crystal & space group & system & method & remark & result \\
\hline
Pb2GeO4 & Fddd & - & BEEF-vdW & - & formation energy from the elements -1.47 eV/atom \\
CuTlS & P4/nmm, tetragonal & Pd$_{Cu}$ defect, site fraction 1/8 & rVV10 & - & substitution energy E$_{sub}$ 0.00 eV \\
Zn$_{2}$Cu$_{2}$Ca$_{3}$Sb$_{4}$ & P$\bar{3}$m1, trigonal & Li$_{Zn}$ defect, site fraction 1/6 & HSE06 & - & substitution energy E$_{sub}$ -0.61 eV \\
Al$_{2}$Zn$_{2}$Sr & I4/mmm, tetragonal & - & PBEsol & - & density of electronic states g(E) within roughly 0.2 eV on either side of the Fermi level 0.361 states/eV per atom; G$_{H}$ 44.98 GPa; polycrystalline Young's modulus (Hill) 109.1 GPa; second-order elastic constant C$_{11}$ 124.2 GPa; second-order elastic constant C$_{12}$ 18.94 GPa; second-order elastic constant C$_{13}$ 44.66 GPa \\
Sc$_{4}$B$_{7}$C & Cmmm, orthorhombic & small pair separation & HSE06 & doubtful: it includes the strain energy of another functional's geometry & pair interaction energy E$_{int}$ (negative values indicate attraction) 0.672 eV \\
Pt$_{3}$FeY$_{2}$Si$_{4}$ & C222, orthorhombic & Lu$_{Y}$ defect, site fraction 1/6 & r²SCAN & - & substitution energy E$_{sub}$ 0.35 eV \\
Zn$_{4}$HgS$_{2}$Te$_{3}$(010) & Cm, monoclinic & 4.1-Å-thick slab & HISS+SOC & - & calculated E$_{gap}$ 3.35 eV \\
Zn$_{6}$Cu$_{6}$Mg & P6/mmm, hexagonal & neutral Mg$_{Zn}$ defect (15-fold site), supercell size: 39 atoms & PBEsol & - & density of electronic states g(E) within roughly 0.4 eV on either side of the Fermi level 0.280 states/eV per atom \\
AlCr & P4/nmm, tetragonal & neutral V$_{Al}$ defect, supercell size: 32 atoms & LDA & - & density of electronic states g(E) within roughly 0.4 eV on either side of the Fermi level 0.706 states/eV per atom \\
Ga$_{3}$Zn$_{6}$Sr$_{2}$ & - & (10$\bar{1}$0)-oriented slab, film thickness ~13 Å, plane indexed on the ordered lattice & SOGGA & - & work function 3.22 eV \\
Ti$_{3}$Hf$_{2}$CN$_{4}$ & I4mm, tetragonal & - & rMS-RPBEl & - & density of electronic states g(E) within roughly 0.2 eV on either side of the Fermi level 0.368 states/eV per atom \\
Au$_{2}$PrSi$_{2}$ & I4/mmm, tetragonal & - & PBEsol & - & net magnetization 0.43 μ_B/atom \\